{"compound": "2H-aluminium nitride", "system": "[1-100]–[11-20] shear strain: +1.5%", "method": "hybrid DFT (HSE06)", "mean nearest-neighbour distance [angstrom]": 1.883, "d_min(N–first shell) [angstrom]": 1.883, "maximum first-shell N–neighbour separation r_max [angstrom]": 1.898}
{"compound": "silver tetracyanoborate (AgBC₄N₄)", "space_group": "P-43m", "method": "hybrid DFT (HSE06)", "calculated direct gap Eg,dir [eV]": 6.168, "Hill shear modulus [GPa]": 4.54, "aggregate Young's modulus Y (VRH) [GPa]": 13.03, "C11 [GPa]": 36.37, "C12 [GPa]": 31.48, "C44 [GPa]": 6.86}